r2SCAN+rVV10 gives C<sub>13</sub>H<sub>12</sub>ClNO [P2<sub>1</sub>, monoclinic] a mean Bader atomic volume of carbon of 10.4 Å3, a mean Bader atomic volume of hydrogen of 5.1 Å3, a mean Bader atomic volume of oxygen of 20.8 Å3, a mean Bader atomic volume of nitrogen of 13.6 Å3 and a mean Bader atomic volume of chlorine of 32.9 Å3.

r2SCAN meta-GGA gives NiCu2Au [P4/mmm] an interband ε<sub>2</sub> averaged over 800–2500 nm of 40.

r2SCAN meta-GGA gives Mn1 Ni1 Si2 [Cm, monoclinic] a magnetic moment per atom of 0.0 μB/atom.

r2SCAN+rVV10 gives Br4 Cs1 Tl1 Zn1 [P2<sub>1</sub>/m, monoclinic] a V<sub>zz</sub> at the Cs nucleus of 3.17 ×10²¹ V/m², a Cs quadrupolar asymmetry parameter η<sub>Q</sub> of 0.20, an unsigned quadrupole coupling constant (QCC) of Cs of 0.263 MHz, a highest zero-field quadrupole resonance frequency of the Cs nuclei of 0.056 MHz, a V<sub>zz</sub> at the Tl nucleus of 7.71 ×10²¹ V/m² and a Tl quadrupolar asymmetry parameter η<sub>Q</sub> of 0.32.

r2SCAN meta-GGA gives Cs3 Dy1 F6 [C2/m, monoclinic] a hole effective mass at 16° from the normal to the bc plane of 4.1 m0, a m<sub>h</sub>* (16° from c) of 14 m0 and a m*<sub>h</sub>,b of 15 m0.

r2SCAN shifted to the HSE06 gap gives Ba5Re3O15Cl [P63cm] a refractive index at 589 nm (E ⊥ c) of 2.09 and a refractive index for 589 nm light polarised parallel to the c-axis of 2.00.

r2SCAN meta-GGA gives Ni5 S1 Sn1 [P4/mmm, tetragonal] a n(S 3p) per atom summed over filled states of 4.6 and a centre of gravity of the occupied S 3p states with respect to the Fermi energy of -7.27 eV.

r2SCAN meta-GGA gives Ag3 Pd3 Sc2 [P6<sub>3</sub>/mmc, hexagonal] (remark: metallic, and in good metals electrons carry most of the heat) a Pugh ratio (K/G) of 3.24, a longitudinal sound velocity v<sub>L</sub> of 4.48 km/s, a transverse acoustic velocity of 2.10 km/s, a Debye sound velocity v<sub>D</sub> of 2.36 km/s, a T<sub>Debye</sub> of 275 K and a κ<sub>min</sub> of 0.74 W m⁻¹ K⁻¹.

r2SCAN meta-GGA predicts that Al3 Cu1 Ge2 Sc2 Y1 [Amm2, orthorhombic] has an elastic modulus c<sub>44</sub> of 46.9 GPa, an elastic modulus c<sub>55</sub> of 84.9 GPa and an elastic modulus c<sub>66</sub> of 82.2 GPa.

r2SCAN meta-GGA predicts that Ni1 Pr3 [Pnma, orthorhombic] has an intraband plasma frequency of 1.92 eV, a r.m.s. Fermi speed of 2.15 ×10⁵ m/s, a ρ<sub>0</sub> × λ of 31.1 ×10⁻¹⁶ Ω m², a lowest plasma frequency ω<sub>p</sub> of 1.77 eV, a largest principal plasma frequency of 2.04 eV and a resistivity–mean free path product along the best axis of 27.9 ×10⁻¹⁶ Ω m².

r2SCAN+rVV10 gives PbGaBrCl2 [P21/m] a m<sub>e</sub>* of 0.55 m0.

r2SCAN meta-GGA predicts that RbHfF5 [Cmce] has a VB1–VB2 splitting of 0.00 eV.

r2SCAN shifted to the HSE06 gap gives Ag1 F6 Ir1 [I-4m2, tetragonal] a theoretical offset of the absorption onset above the band gap of 0.47 eV, a lowest photon energy with direct absorption coefficient α<sub>dir</sub> ≥ 10 μm⁻¹ of 2.97 eV, a direct absorption coefficient at 589 nm of 0.11 per μm and a photovoltaic efficiency limit of a 0.5 μm film from direct optical transitions of 11.1 %.

r2SCAN meta-GGA predicts that gallium trifluoride [Fd-3m, cubic] has a Pugh ratio (K/G) of 1.54, a longitudinal sound velocity v<sub>L</sub> of 6.29 km/s, a transverse acoustic velocity of 3.71 km/s, a Debye sound velocity v<sub>D</sub> of 4.11 km/s, a T<sub>Debye</sub> of 487 K and a κ<sub>min</sub> of 1.2 W m⁻¹ K⁻¹.

r2SCAN+rVV10 gives Cs2SnSb2S6 [P-3] a V<sub>zz</sub> at the Sb nucleus of -29.0 ×10²¹ V/m², a Sb quadrupolar asymmetry parameter η<sub>Q</sub> of 0.00, an unsigned quadrupole coupling constant (QCC) of Sb of 381 MHz, a highest zero-field quadrupole resonance frequency of the Sb nuclei of 114 MHz, a V<sub>zz</sub> at the S nucleus of -12.7 ×10²¹ V/m² and a S quadrupolar asymmetry parameter η<sub>Q</sub> of 0.84.

r2SCAN meta-GGA predicts that Fe11 Si1 Y1 [C2/m, monoclinic] has a magnetic moment per atom of 2.1 μB/atom.